Computed values

amorphous indium gallium zinc oxide with an atomic ratio of In:Ga:Zn = 2:1:1, O atom (bonded to 2 In, 1 Ga and 1 Zn; 3.97 Å from the defect) at an O vacancy holding one H (charge -1; as H on metal; the missing O was bonded to 1 In and 2 Ga; nearest metals Ga at 1.9 Å, In at 2.0 Å, Ga at 2.7 Å, Zn at 3.1 Å and Zn at 3.3 Å) by LAK on r²SCAN geometries (remark: such values missed their lab check; a learned potential made the glass; it may ionize in a larger cell; metals trap two of the electrons, and in HSE06 such forms are almost never as stable as charge +1) -> ¹⁷O NMR quadrupolar coupling parameter C_Q 1.73 MHz
Y adatom on free-standing monolayer 2H-WS$_2$ by r²SCAN+rVV10 with spin–orbit coupling (remark: such values missed their lab check) -> charge-state transition level (+/2+) referenced to the VBM -0.05 eV, charge-state transition level (+/2+) under the CBM 1.77 eV, ε(+2/+1) vs. vacuum -5.78 eV
CH$_3$C(O)OOH + SiH(OH)(NH$_2$)(SiH$_3$) → CH$_3$COOH + Si(OH)$_2$(NH$_2$)(SiH$_3$) (in water), undissociated molecules at 1 mol/L in pure water, no explicit solvent by DLPNO-CCSD(T)/CBS//B3LYP-D4 plus ωB97M-V/SMD solvation (remark: checked against only a few measurements) -> G(products) − G(reactants) at 25 °C -455.9 kJ mol⁻¹
gas-phase reaction BMe3 + H2O → BMe2(OH) + CH4 by transition-state theory on ωB97M-V//PBE0-D3(BJ) (remark: not checked against measurements; the barrier from the reactants' complex may be much higher) -> log10 k$_{eff}$ (s⁻¹) per molecule at 100 Pa co-reactant pressure and 200 °C -8.1, log10 k$_{eff}$ (s⁻¹) per molecule at 100 Pa co-reactant pressure and 300 °C -6.2, log10 k$_{eff}$ (s⁻¹) per molecule at 100 Pa co-reactant pressure and 400 °C -4.9
gas-phase reaction MoOF4 + SiCl(OSiH3)3 → MoOClF3 + SiF(OSiH3)3, second reactant: a molecular model of a chloride; surface modeled: silica by PW6B95-D3(BJ)//ωB97X-D3(BJ) (remark: not checked against measurements) -> activation enthalpy at 298 K relative to the separated reactants on the singlet surface 47.6 kJ mol⁻¹
Si(110) covered with hydrogen except at the reacting site, band of the bend of H bonded to two Si (one mode per cell) at the reacting site after the step SiH2Cl* → SiH* + HCl(g) (at two bonded surface atoms (Si-SiH2Cl and Si-H)), 1.3 nm² cell by r²SCAN+rVV10 (remark: the product may have lower forms) -> vibrational frequency in the harmonic approximation 683 cm-1, harmonic frequency ω of the deuterated analog (D for H) 488 cm-1
gaseous GeCpMe3, name: (cyclopentadienyl)trimethylgermane by ωB97M-V//ωB97X-D3(BJ) (remark: not checked against measurements; spin-contaminated; the ion is at best metastable) -> VDE of the anionic complex of weakly interacting fragments 1.89 eV
gaseous AgI, name: silver monoiodide by B2GP-PLYP-D3(BJ)//ωB97X-D3(BJ) (remark: includes a large, rough spin-orbit shift) -> vertical ionization potential 8.63 eV